Simulation summary

r²SCAN+rVV10 with HSE06 band edges gives the Fm-3m CaS(100)/P63/mmc InSe(0001) heterojunction a VBM of CaS relative to InSe of 0.0652 eV and a CBM of CaS relative to InSe of 2.34 eV.